Computed values

| compound | case | theory | remark | most stable defect charge state at the valence-band edge of 4H-SiC [e] | stable defect charge in the n-type limit (EF = E_CBM) of 4H-SiC [e] |
|---|---|---|---|---|---|
| interstitial H near the interface of SiO2 on the polar faces of 4H-SiC | 1.2 Å into the amorphous SiO2 from interface 1, the Si face, (0001), of 4H-SiC against SiO2, bonded to 1 C at charge +2, bonded to 1 Si at charge -1 | HISS | one site in one model; shallow levels aren't counted; includes a wider rearrangement of the stack | 2 | -1 |